- Pb1 Ru4 Sn1 Zr2 in No. 123, (1 1 3) surface plane: r2SCAN meta-GGA surface energy 2.1 J m⁻²
- Ca3 O1 Ru1 in No. 221, (1 1 0) surface plane: r2SCAN meta-GGA surface energy 0.8 J m⁻²
- Co2 P1 Tb1 in No. 62, (1 1 0) surface plane, without spin polarization: r2SCAN meta-GGA (remark: perhaps lowered by a distortion) surface energy 1.4 J m⁻²
- Ti4Mn2CoSn in R-3m, (01-12) surface: r2SCAN meta-GGA surface energy 1.7 J m⁻²
- Al2 Fe5 Mn1 in No. 115, (2 0 1) surface plane: r2SCAN meta-GGA surface energy 2.0 J m⁻²
- F6 Mg2 V1 in No. 136, (1 0 1) surface plane: r²SCAN+U surface energy 1.0 J m⁻²
- WMo2Ni3Pd3 in Pbcm, (001) surface, no spin: r2SCAN meta-GGA surface energy 2.0 J m⁻²
- Hf3 N1 Si3 Ta1 V1 in No. 162, (10$\bar{1}$0) surface plane: r2SCAN meta-GGA surface energy 2.3 J m⁻²
- Au2 Na3 Rh1 Sn3 in No. 189, (10$\bar{1}$0) surface plane: r2SCAN meta-GGA surface energy 0.6 J m⁻²
- I1 Mn2 Pd9 in No. 115, (0 0 1) surface plane: r2SCAN meta-GGA surface energy 0.1 J m⁻²
- Ti3BO in Pnma, (011) surface: r2SCAN meta-GGA surface energy 2.5 J m⁻²
- As1 Rh2 Sn1 in No. 31, (0 0 1) surface plane: r²SCAN+rVV10 surface energy 1.8 J m⁻²